{"formula": "LiNaRaS4Sn", "sg": "I-4, #82", "xc": "HSE06+BSE", "optical transition energy (median) [eV]": 6.146}
{"formula": "S5SeTiZr2", "sg": "Cm, #8", "case": "-1.5% biaxial strain in the (001) plane", "xc": "r2SCAN+D3(BJ)", "optical transition energy (median) [eV]": 3.159, "energy relative to the unstrained structure [meV per atom]": 3.032, "mean in-plane stress σ∥ (positive = tensile) [GPa]": -1.406}
{"formula": "2H beta-CCuNS", "xc": "LAK", "optical transition energy (median) [eV]": 5.763}
{"formula": "La2AlInO6", "sg": "R-3", "case": "on the lattice of La2ScAlO6", "xc": "r²SCAN", "optical transition energy (median) [eV]": 9.183}